Calculated properties

Compound & Space group & Case & Method & Density of states within about 0.4 eV of the Fermi level [states/eV per atom] \\
\hline
ordered LaIr2In0.5Ga1.5 & P-4m2 & Ru dopant on an Ir site (Ru_Ir) (site 1 of 3), x_Ru = 25% & SCAN & 0.494 \\
anti-CdI2-type Ti2O & - & Re dopant on a Ti site (Re_Ti), sublattice concentration 1/18 & WC & 0.486 \\